Simulation summary

Formula, Case, Theory, Ionisation energy [eV]
ZnBr2, "v_{Zn}^0 center in a sheet, 36-atom supercell", PBEsol, 6.41